Calculated properties

With DFT-r2SCAN, we obtain for SrCa2Ga2 (I4/mmm, tetragonal) a unit cell dimension a of 4.889 angstrom, a length of lattice vector c of 13.00 angstrom, a crystal density of 3.285 g/cm3, a mean nearest-neighbor separation of 2.982 angstrom and a minimum nearest-neighbour distance of 2.448 angstrom.
With r2SCAN+D4, we obtain for a neutral Te-on-Cu antisite in Cu2TeBr6 (R-3) (36-atom cell, from the pure elements) a ΔE_f of 2.3 eV.
Calculations on MgScPd6 (P4/mmm, tetragonal) with MACE-MPA-0 (machine-learned potential) yield a mean atomic volume of 16 A^3/atom.
Calculations on Ba4SrAu (P21/m, monoclinic) with MACE-MPA-0 (machine-learned potential) yield a mean atomic volume of 53 A^3/atom.
Calculations on a substitutional Cd impurity at the Ga site (next to 3 As and 1 P) in Ga3AlPAs3 (Pmm2, orthorhombic) (sublattice concentration 1/12) with DFT-r2SCAN yield a unit cell dimension a of 3.984 angstrom, a unit-cell parameter b of 7.985 angstrom, a length of lattice vector c of 5.637 angstrom, an avg. dopant–NN distance (4 neighbors) of 2.571 angstrom and a change in average atomic volume of 1.225 %.
With HISS, we obtain for a neutral Ga self-interstitial in Sr2IrCu3Ga4 (P-4m2, tetragonal) (periodic cell with 30 atoms) a mean density of states in a window of roughly ±0.4 eV centred on E_F of 0.319 states/eV per atom.
Calculations on a neutral Ni-on-Al antisite in a sheet of Ni5AlSe2 (periodic cell with 32 atoms) with DFT-PBEsol yield a mean density of states in a window of roughly ±0.4 eV centred on E_F of 0.764 states/eV per atom, a DOS spin polarization near E_F of -12.90 % and a max. atomic spin moment m_s of 0.840 μ_B.
With r2SCAN+SOC, we obtain for a substitutional Se impurity at the S site (next to 1 Ag, 3 Ba and 2 Bi) in Ba2Ag5BiS6 (C2/m, monoclinic) (sublattice concentration 1/18) (remark: doubtful: it includes the strain energy of another functional's geometry) a substitution energy of 0.1 eV.